DFT results

r2SCAN on HSE06 geometries run on sapphire (Al2O3), Pt incorporated on the Al sublattice (Pt_Al), charge state 0, total spin 1/2, approximate point group C1 finished: total aluminum spin population = 0.00 electrons, total oxygen spin population = 0.39 electrons, total platinum spin population = 0.61 electrons